Simulation summary

[r2SCAN shifted to the HSE06 gap] Lu2ZnO4 (C2/m): static index of refraction (electronic only) = 1.93, clamped-ion dielectric permittivity ε(∞) = 3.74, n at 589 nm = 1.96, double refraction at long wavelengths = 0.038, refractive-index anisotropy at 589 nm = 0.040, ν_d = 43
[r2SCAN+rVV10] TlIn5Se8 (C2/m): mean atomic volume = 26.9 Å3/atom
[DFT-r2SCAN] MnSnS2 (R-3m): electric field gradient (EFG) V_zz at sulfur nuclei = 3.17 ×10²¹ V/m², EFG asymmetry (S) = 0.00, magnitude of e²qQ/h at the S site = 5.32 MHz, highest NQR transition frequency for S = 2.66 MHz
[DFT-r2SCAN] Ag3Zn4Al2 (C2/m): Ag 4d projected DOS at the Fermi level (states/eV per Ag atom) = 0.060, Zn 3d projected DOS at the Fermi level (states/eV per Zn atom) = 0.008, Al 3p projected DOS at the Fermi level (states/eV per Al atom) = 0.35
[r2SCAN shifted to the HSE06 gap+SOC] LuBiSe3 (R3m): RI at 589 nm (polarization ⊥ c) = 3.75, c-axis refractive index at 589 nm = 3.81
[DFT-r2SCAN] Ta2Cu3Ge (P63/mmc): σ_abs/V for a small spherical nanoparticle in water at λ = 400–700 nm = 16 μm²/μm³, σ_abs/V for a small spherical nanoparticle in water at λ = 700–1350 nm = 4.1 μm²/μm³
[r2SCAN shifted to the HSE06 gap] CmCO (C2/m): refractive index n along [010] at λ = 589 nm = 2.21, RI at 589 nm (vibration direction 40° from a) = 2.24, n at 589 nm along the indicatrix axis 33° from the crystallographic c axis = 2.40
[DFT-r2SCAN] HfZrSbP (P-3m1): Hf 5d projected DOS at the Fermi level (states/eV per Hf atom) = 0.42, Zr 4d projected DOS at the Fermi level (states/eV per Zr atom) = 0.39, Sb 5s projected DOS at the Fermi level (states/eV per Sb atom) = 0.006, Sb 5p projected DOS at the Fermi level (states/eV per Sb atom) = 0.037, P 3p projected DOS at the Fermi level (states/eV per P atom) = 0.021
[r2SCAN+rVV10] Fr2PaOCl5 (I4mm): mean atomic volume = 32.5 Å3/atom
[DFT-r2SCAN] MnCo3 (I4/mmm) (remark: metallic, and in good metals electrons carry most of the heat): B/G = 1.78, longitudinal elastic wave velocity (v_l) = 6.22 km s⁻¹, transverse acoustic velocity = 3.52 km s⁻¹, Debye-averaged speed of sound = 3.92 km s⁻¹, Debye temperature (Θ_D) = 516 K, glass limit of κ_lat = 1.4 W/m·K
[DFT-r2SCAN] TmWO4Br (P-1): modulus of rigidity (G) = 28.0 GPa, modulus of elasticity = 73.3 GPa, Poisson's ratio = 0.31, crystal density = 6.79 g/cm^3, bulk modulus = 63.3 GPa, universal anisotropy = 1.1
[DFT-r2SCAN] caesium nitrate (Pmmn): electric field gradient (EFG) V_zz at cesium nuclei = -4.84 ×10²¹ V/m², EFG asymmetry (Cs) = 0.76, magnitude of e²qQ/h at the Cs site = 0.402 MHz, highest NQR transition frequency for Cs = 0.081 MHz, electric field gradient (EFG) V_zz at nitrogen nuclei = -0.21 ×10²¹ V/m², EFG asymmetry (N) = 0.05